DFT results

- Ir-Rh-In compound IrRhIn2 in Pmmm: DFT-PBEsol formation energy -0.2 eV per atom